Calculated properties

| Crystal | Symmetry | System | Theory | Result |
|---|---|---|---|---|
| TiFeRhAl | F-43m, no. 216 | (111)-oriented surface, top layer Fe, then Al | DFT (r2SCAN) | work function 4.15 eV |
| RbScO$_{2}$ | R-3m, no. 166 | (10-11)-oriented surface, top layer a half-occupied layer of Rb, then O, from the bulk band edges | hybrid DFT (HSE06) | E$_{vac}$ − E$_{CBM}$ -1.90 eV |